First-principles data

compound & space group & case & method & result \\
\hline
LaSc3As4Se4 & Pm & - & HSE06 & theoretical smallest direct gap 0.904 eV \\
InGa6N7 & R3 & - & HISS & CBM effective mass 0.21 m_0 \\
SrZnO2 & R-3m & - & MACE-MPA-0 (machine-learned potential) & elastic stiffness c44 3.88 GPa; Voigt-Reuss-Hill Poisson ratio ν_VRH 0.392 \\
Au₅Mn & Pmmn & -2.4% isotropic strain within the (100) plane & SevenNet-0 (machine-learned potential) & energy difference ΔE with respect to the unstrained lattice 3.117 meV atom⁻¹; average of the two in-plane principal stresses (tension taken as positive) -1.224 GPa \\